{"compound": "Ti in the Σ11 (332) symmetric grain boundary with a [1-10] tilt axis in bcc Mo", "system": "1.07 at/nm² of solute", "method": "RPBE", "remark": "the same calculation in r2SCAN missed its lab check; the solute's site lies off the boundary plane", "segregation energy at the most stable site, relative to the most stable site in bulk Mo (negative = bound) [eV]": 0.09}